Calculated properties

[r2SCAN+rVV10] trigonal LiYCdBr6 [P-31c]: cadmium electric field gradient (Vzz) = 0.045 ×10²¹ V/m², EFG asymmetry parameter η at the Cd site = 0.00, bromine electric field gradient (Vzz) = -16.3 ×10²¹ V/m², EFG asymmetry parameter η at the Br site = 0.55, abs(CQ) for Br = 122 MHz, highest nuclear quadrupole resonance frequency of bromine = 64.0 MHz
[r2SCAN] tetragonal SrCo2B2 [I4/mmm]: strontium electric field gradient (Vzz) = -11.1 ×10²¹ V/m², EFG asymmetry parameter η at the Sr site = 0.00, abs(CQ) for Sr = 81.5 MHz, highest nuclear quadrupole resonance frequency of strontium = 13.6 MHz, cobalt electric field gradient (Vzz) = 2.10 ×10²¹ V/m², EFG asymmetry parameter η at the Co site = 0.00
[r2SCAN+rVV10] cubic Ga3Se4 [P-43m]: gallium electric field gradient (Vzz) = 0.16 ×10²¹ V/m², EFG asymmetry parameter η at the Ga site = 0.00, abs(CQ) for Ga = 0.671 MHz, highest nuclear quadrupole resonance frequency of gallium = 0.336 MHz, selenium electric field gradient (Vzz) = -22.1 ×10²¹ V/m², EFG asymmetry parameter η at the Se site = 0.00
[r2SCAN] tetragonal GdNiBC [P4/nmm]: carbon electric field gradient (Vzz) = -1.78 ×10²¹ V/m², EFG asymmetry parameter η at the C site = 0.00